First-principles data

Pd2MnSn (space group #123)
functional: r²SCAN
calculated E_g: 0.00 eV

Ca4BiPO (space group #107)
functional: GW (G0W0@r²SCAN)
calculated E_g: 2.32 eV

Sr2Ag4SnSb3 (space group #115)
functional: r²SCAN+rVV10
calculated E_g: 0.00 eV

CdTcCl6 (space group #162)
functional: HSE
calculated E_g: 2.99 eV

V5W2Al (space group #139)
functional: r²SCAN
calculated E_g: 0.00 eV

La2Si2O7 (space group #14)
functional: HSE
calculated E_g: 6.29 eV

SrLaCrSnO6 (space group Pc)
functional: HSE
calculated E_g: 3.78 eV

Na2PbUBr8 (space group P2/m)
functional: HSE
calculated E_g: 2.25 eV

C6H8N2 (space group P21/c)
functional: HSE
calculated E_g: 4.01 eV

CuPd3O6 (space group #1)
functional: r²SCAN+U
calculated E_g: 0.26 eV

K4UNp3S8 (space group R-3m)
functional: r²SCAN+rVV10
calculated E_g: 0.00 eV

BaMg4In2 (space group #166)
functional: r²SCAN
calculated E_g: 0.00 eV

LiPuAg2Sb2 (space group #164)
functional: HSE
calculated E_g: 0.00 eV

CuIn3As2Te2 (space group #115)
functional: HSE
calculated E_g: 0.50 eV

K2AmTe3O12 (space group #166)
functional: HSE
calculated E_g: 3.23 eV

Sr2GeBr6 (space group #14)
functional: HSE
calculated E_g: 4.03 eV

In3Ga12Al (space group #123)
functional: r²SCAN
calculated E_g: 0.00 eV

CsThBS4 (space group #11)
functional: r²SCAN+rVV10
calculated E_g: 2.79 eV

Sr5Ti4MoO15 (space group Cmmm)
functional: HSE
calculated E_g: 0.00 eV

SnTeS4 (space group #10)
functional: HSE
calculated E_g: 1.28 eV

AcB2O4Br (space group P-1)
functional: HSE
calculated E_g: 5.90 eV

C14H10ClNO6 (space group #2)
functional: HSE
calculated E_g: 4.16 eV

Ag2PtI6 (space group #162)
functional: HSE
calculated E_g: 1.26 eV

FrCrF6 (space group #12)
functional: HSE
calculated E_g: 2.91 eV

BaCu2F8 (space group #82)
functional: HSE
calculated E_g: 4.03 eV

Ba3NiRuSbO9 (space group #164)
functional: HSE
calculated E_g: 2.58 eV

BaSr2CaIn4 (space group R-3m)
functional: r²SCAN
calculated E_g: 0.00 eV

TbEr2YN4 (space group #10)
functional: HSE
remark: 4f levels left out
calculated E_g: 0.94 eV

MoNiP2 (space group #194)
functional: HSE
calculated E_g: 0.00 eV

K2NpGeSe4 (space group #10)
functional: HSE
calculated E_g: 1.44 eV

RbPtH2Cl8 (space group #2)
functional: HSE
calculated E_g: 1.30 eV

Ni5PdPt4 (space group P4/mmm)
functional: HSE
calculated E_g: 0.00 eV